Simulation summary

Within TM, the (100) surface of YMn2Si2 (space group I4/mmm) (3.8 Å film) (remark: doubtful: it includes the strain energy of another functional's geometry) is found to have a specific surface energy of 2.41 J/m². The (110) surface of Y3Pt2Ni (space group P4/mmm) (12.1 Å film) was studied in GGA-PBEsol, where its specific surface energy equals 1.16 J/m². the PbVO3Cl (001) surface (space group No. 62) (thickness t = 7.1 Å) was studied in PET-MAD-S 1.6 (machine-learned potential), where its specific surface energy equals 0.25 J/m². Within GGA-PBEsol, the NaTaN2 (110) surface (space group No. 122) (thickness t = 15.0 Å) is found to have a specific surface energy of 1.95 J/m². Within SevenNet-0 (machine-learned potential), the RbKBi2O4 (100) surface (space group No. 5) (thickness t = 13.1 Å) is found to have a specific surface energy of 0.37 J/m². The (100) surface of Mn2Fe (space group C2/m) (13.0 Å film) was studied in SevenNet-0 (machine-learned potential), where its specific surface energy equals 2.13 J/m². the LaTa2Fe3 (110) surface (space group No. 123) (thickness t = 10.7 Å) was studied in BEEF-vdW (remark: doubtful: it includes the strain energy of another functional's geometry), where its specific surface energy equals 1.73 J/m². Within GGA-PBEsol, the (010) surface of NiWO4 (space group P21/c) (9.3 Å film) is found to have a specific surface energy of 0.73 J/m². Within DFT-LDA, the MoGe2O6 (001) surface (space group No. 15) (thickness t = 10.6 Å) (remark: doubtful: it includes the strain energy of another functional's geometry) is found to have a specific surface energy of 0.57 J/m². the Mg4Bi2N (100) surface (space group No. 139) (thickness t = 6.5 Å) was studied in GGA-PBEsol, where its specific surface energy equals 0.75 J/m². Within r²SCAN+rVV10, the Co2Ge3 (010) surface (space group No. 15) (thickness t = 4.9 Å) is found to have a specific surface energy of 1.27 J/m². Within r²SCAN, the Cs2TlSb (100) surface (space group No. 44) (thickness t = 9.2 Å) is found to have a specific surface energy of 0.22 J/m².